SevenNet-l3i5 (machine-learned potential) gives a neutral silicon interstitial (Si_i) in Ni2Si in Fm-3m (24-site supercell, μ_Ni at the Ni-rich limit) a formation energy of 1.13 eV.

GGA-PBEsol gives a neutral hafnium monovacancy (VHf) in TiHf3O8 in P-43m (supercell size: 24 atoms) a mean outward shift of the defect site's first shell of neighbours of 0.229 Å and a largest shift of a host atom of 0.274 Å.

LDA predicts that a 2D slab of rhombohedral CrCl3 in R-3 (2 monolayers) has an ionization potential of 6.62 eV.

LDA predicts that a sulfur-on-nitrogen substitution (SN) (site 3 of 8) in Ge3Si3N8 in Pm (1 in every 16 substituted) has a lattice constant a of 7.900 Å, a lattice constant b of 2.973 Å, a lattice constant c of 7.662 Å, a mean distance from the doped site to its 3 nearest neighbours of 2.322 Å and a change in volume per atom of 0.548 %.

RPBE gives a silicon-on-nitrogen substitution (SiN) (site 5 of 6) in Al5ScN6 in Cm (1 in every 18 substituted) (remark: doubtful: it includes the strain energy of another functional's geometry) a substitution energy of 6.47 eV.

GGA-PBE gives Ni3Fe5B4 in Pm a density of 7.691 g/cm³, a mean distance to the nearest neighbour of 2.132 Å, a lattice constant a of 5.035 Å, a lattice constant b of 4.234 Å, a lattice constant c of 5.049 Å and a β of the conventional cell of 90.20 °.

rVV10 predicts that Tl6SeI5 in Cm (near configuration) (remark: doubtful) has an interaction energy of the pair (negative for attraction) of -0.837 eV.

LDA predicts that a 2D slab of MoSnS4 in Cm (2 monolayers) has a density of states within about 0.2 eV of the Fermi level of 0.325 states/eV per atom.

GGA-PBE predicts that FeAgAs in P4/nmm has a formation energy of 0.01 eV per atom.

GGA-PBEsol gives the (100) surface plane of NiHfGe2 in Pmn2_1 (film 7.8 angstroms in thickness) a surface energy of 1.45 J/m².

LDA gives Nb2PdO3S3 in Cm a density of states within about 0.4 eV of the Fermi level of 0.125 states/eV per atom.

PBE0@PBE gives the (11-20) surface of InGaAsP in P3m1 (8.3 Å film) a calculated band gap of 2.62 eV.

GGA-PBEsol gives Cd2Ag2AsPO8 in Amm2 a mean distance from As to its 4 nearest neighbours of 1.719 Å.

GGA-PBEsol gives the (010) surface plane of HfSiO4 in Cmmm (film 9.8 angstroms in thickness) an electron affinity of 5.57 eV.

SevenNet-0 (machine-learned potential) predicts that GeC7 in P-43m has a transverse speed of sound in a polycrystal of 6.590 km/s and an elastic Debye temperature of 1142 K.

PBE+D3(BJ) gives a sheet of NbOI2 in C2 (2 layers) an electron affinity of 4.45 eV.